Calculated properties

According to DFT-r2SCAN, Hf2NiAsP (P63/mmc) has a C$_{11}$ of 296 GPa, a C$_{12}$ of 120 GPa, a C$_{13}$ of 124 GPa, a C$_{33}$ of 201 GPa and a C$_{44}$ of 107 GPa.

At the DFT-r2SCAN level, K$_{4}$Si$_{23}$ (Pm$\bar{3}$n) shows a C$_{11}$ of 152 GPa, a C$_{12}$ of 44.8 GPa and a C$_{44}$ of 64.9 GPa.

At the DFT-r2SCAN level, TaNi$_{2}$B$_{4}$ (Immm) shows a C$_{11}$ of 587 GPa, a C$_{12}$ of 157 GPa, a C$_{13}$ of 140 GPa, a C$_{22}$ of 495 GPa, a C$_{23}$ of 149 GPa and a C$_{33}$ of 598 GPa.

At the r2SCAN+rVV10 level, CHF2KO4S2 (P21/c) shows a C$_{44}$ of 8.8 GPa, a C$_{55}$ of 13.4 GPa, a C$_{66}$ of 10.5 GPa, a C$_{15}$ of 1.6 GPa, a C$_{25}$ of -1.0 GPa and a C$_{35}$ of -5.9 GPa.